Simulation summary

* CsAlTiO4 (Imm2): r2SCAN formation energy -3.1 eV per atom
* La5OsS3Cl (Cm), no spin: r2SCAN formation energy -1.9 eV per atom
* NiBO₃ (Pmma): r2SCAN+rVV10 formation energy -1.7 eV per atom
* CsCl-type HgLa (Pm3̄m): PBEsol formation energy -0.5 eV per atom
* Pt₃ScB (P4mm): r2SCAN formation energy -0.9 eV per atom
* MoMnBr₆ (P312): r2SCAN+U+rVV10 formation energy -0.9 eV per atom
* Nb₄CuN₅ (P6̄m2): r2SCAN formation energy -0.9 eV per atom
* Rb₅Sb₄ (C2/m): r2SCAN+rVV10 formation energy -0.6 eV per atom
* La₂TeBr₂ (R3̄m): r2SCAN+rVV10 formation energy -1.9 eV per atom
* CsMnI3 (P63/mmc): r2SCAN+rVV10 formation energy -1.2 eV per atom
* dolomite-type TmCrB₂O₆: r2SCAN+U formation energy -3.0 eV per atom
* CaCrO3 (Pnma): r2SCAN+U formation energy -2.6 eV per atom
* NaTlMg2F6 (P4/mmm): r2SCAN formation energy -3.3 eV per atom
* Hf₂MnO₆ (P4₂/mnm): PBE formation energy -2.8 eV per atom
* Yb3Ni2Si2 (R-3m): r2SCAN formation energy -0.6 eV per atom
* Cr₂KF₆ (F222): r2SCAN+U formation energy -2.9 eV per atom